With MACE-MPA-0 (machine-learned potential), we obtain for KRb3Cd4Cl12 (space group Im-3m) (remark: doubtful: the cell and its end members may not have kept one structure) a ΔH_mix relative to RbCdCl3 (Pm-3m) and KCdCl3 (Pm-3m) of -0.158 meV atom⁻¹.